Compound & Space group & Functional & Result \\
\hline
Al5 Ba1 In1 Sr4 & P-6m2 & r²SCAN & Ba 5p PDOS per atom integrated over occupied states 5.9; centroid of the occupied Ba 5p PDOS (E_F = 0) -13.59 eV; In 5s PDOS per atom integrated over occupied states 1.6; centroid of the occupied In 5s PDOS (E_F = 0) -4.86 eV; In 5p PDOS per atom integrated over occupied states 3.2; centroid of the occupied In 5p PDOS (E_F = 0) -0.76 eV \\
C14 YMg2 & P63/mmc & r²SCAN & modulus of rigidity 27.3 GPa; Young's modulus of elasticity 68.1 GPa; Poisson's ratio σ 0.25; calculated density 2.92 g/cc; bulk modulus (K) 44.8 GPa; Ranganathan–Ostoja-Starzewski anisotropy index 0.16 \\